First-principles data

In3GaAs4 (space group P-43m, No. 215), +1.6% strain applied along the [111] axis | MACE-MPA-0 (machine-learned potential) | energy relative to the unstrained cell 1.848 meV/atom | uniaxial stress, positive in tension 1.312 GPa
cubic Li2S, +3.6% isotropic strain within the (110) plane | LDA | energy relative to the unstrained cell 11.41 meV/atom | mean in-plane stress, positive in tension 3.350 GPa
LaNi2Zn (space group P63/mmc, No. 194), +1.5% isotropic strain within the (10-10) plane | MACE-MPA-0 (machine-learned potential) | energy relative to the unstrained cell 2.939 meV/atom | mean in-plane stress, positive in tension 1.844 GPa
Ti2S3O (space group Amm2, No. 38), -0.8% strain applied along the [010] axis | PET-OMat-S (machine-learned potential) | energy relative to the unstrained cell 0.625 meV/atom | uniaxial stress, positive in tension -1.524 GPa
AgAu2Sn (space group Pmm2), +1.2% uniaxial strain along [010] | GGA-PBEsol (remark: doubtful: the k-mesh, or the interpolation on it, may be too coarse) | energy relative to the unstrained cell 0.661 meV/atom | uniaxial stress, positive in tension 0.700 GPa
ZrMo2N3 (space group P6322), -2.4% biaxial strain in the (11-20) plane | PET-OMat-S (machine-learned potential) | energy relative to the unstrained cell 20.41 meV/atom | mean in-plane stress, positive in tension -12.50 GPa
Ag2Cu2Al (space group R3m, No. 160), ε = +3.6% along [0001], all other strain components zero | PET-MAD-S 1.6 (machine-learned potential) | energy relative to the unstrained cell 9.627 meV/atom | uniaxial stress, positive in tension 5.595 GPa
ε-TaN (space group P-62m, No. 189), -0.75% isotropic strain within the (10-10) plane | PET-OMat-S (machine-learned potential) | energy relative to the unstrained cell 2.478 meV/atom | mean in-plane stress, positive in tension -4.635 GPa
SnGeO2 (space group P4/nmm, No. 129), +1.5% isotropic strain within the (001) plane | LDA | energy relative to the unstrained cell 4.425 meV/atom | mean in-plane stress, positive in tension 3.267 GPa
PtSe2, nanosheet, biaxial in-plane strain ε = +1.2% | GGA-PBE | energy relative to the unstrained cell 3.233 meV/atom | mean in-plane stress, positive in tension 1.067 N/m
AgCu11Al4 (space group P-4m2), +0.5% biaxial strain in the (001) plane | GGA-PBE (remark: doubtful) | energy relative to the unstrained cell 0.381 meV/atom
CuPt-ordered Ga2PAs, (0001)-plane biaxial strain: +2.25%, cell clamped out of plane | PET-MAD-S 1.6 (machine-learned potential) | energy relative to the unstrained cell 11.29 meV/atom | mean in-plane stress, positive in tension 3.584 GPa
Mg3CdZn4O8 (space group Pm, No. 6), shear strain of +3% between the [001] and [010] directions | SevenNet-0+D3(BJ) (machine-learned potential) | energy relative to the unstrained cell 1.292 meV/atom | shear stress 1.101 GPa
SnSiC2 (space group P63mc, No. 186), (0001)-plane biaxial strain: -2.4%, cell clamped out of plane | PBE+D3(BJ) | energy relative to the unstrained cell 20.69 meV/atom | mean in-plane stress, positive in tension -11.04 GPa
Ga2LuAlO6 (space group R3, No. 146), +1% strain applied along the [0001] axis | SevenNet-l3i5 (machine-learned potential) | energy relative to the unstrained cell 0.719 meV/atom | uniaxial stress, positive in tension 2.208 GPa
PtSn4-type IrSn4, -0.75% isotropic strain within the (001) plane | MACE-MPA-0 (machine-learned potential) | energy relative to the unstrained cell 1.014 meV/atom | mean in-plane stress, positive in tension -0.929 GPa
K6TaNbSe16 (space group C2, No. 5), +1% isotropic strain within the (001) plane | SevenNet-0 (machine-learned potential) | energy relative to the unstrained cell 0.057 meV/atom | mean in-plane stress, positive in tension 0.006 GPa
ScInAlN3 (space group Cm), -1.2% biaxial strain in the (001) plane | PET-OMAD-S (machine-learned potential) | energy relative to the unstrained cell 2.839 meV/atom | mean in-plane stress, positive in tension -2.966 GPa
Sc3AlN4 (space group Pm, No. 6), +3% strain applied along the [100] axis | CHGNet 0.3.0 (machine-learned potential) (remark: doubtful) | energy relative to the unstrained cell 5.885 meV/atom | uniaxial stress, positive in tension 3.888 GPa
CaPb3I8, nanosheet, biaxial in-plane strain ε = +0.75% | r²SCAN+rVV10 | energy relative to the unstrained cell 0.463 meV/atom | mean in-plane stress, positive in tension 0.163 N/m
LiNbO3 (space group C2/m, No. 12), +0.8% strain applied along the [010] axis | PET-OMat-S (machine-learned potential) | energy relative to the unstrained cell 0.348 meV/atom | uniaxial stress, positive in tension 1.105 GPa
In3Ga2P2As3 (space group R3m, No. 160), (0001)-plane biaxial strain: +1%, cell clamped out of plane | WC | energy relative to the unstrained cell 2.251 meV/atom | mean in-plane stress, positive in tension 1.399 GPa
MnZnS2 (space group Cm, No. 8), -1% isotropic strain within the (010) plane | PET-OMat-S (machine-learned potential) | energy relative to the unstrained cell 1.372 meV/atom | mean in-plane stress, positive in tension -1.060 GPa
In2GaAlAs4 (space group Pm, No. 6), +2% isotropic strain within the (001) plane | GGA-PBE | energy relative to the unstrained cell 6.870 meV/atom | mean in-plane stress, positive in tension 2.147 GPa